wurtzite Al0.67Sc0.33N with Ca on 4.17% of the cation sites and O on 4.17% of the anion sites, stress-free, one quasi-random Al30Sc16Ca2N46O2 cell, uniform polarization reversal through the layered hexagonal structure | DFT-LDA (remark: the same calculation in r2SCAN+rVV10 missed its lab check; real films switch at far lower fields) | intrinsic coercive field from the path's steepest slope (forward): 7.9 MV/cm | intrinsic coercive field from the path's steepest slope (backward): 8.7 MV/cm
a 4-atom In cluster on α-cristobalite SiO2(101) with 4.9 single silanols per nm², lowest form found, unreacted with the surface | r²SCAN+rVV10 (remark: this method missed its lab check; a larger cell may hold a lower, longer shape; the flat form isn't level) | binding energy per atom against isolated adatoms (positive if bound): 0.83 eV | binding energy per atom against free atoms (positive if bound): 1.52 eV | energy to split into adsorbed clusters of 2 and 2 atoms: 1.74 eV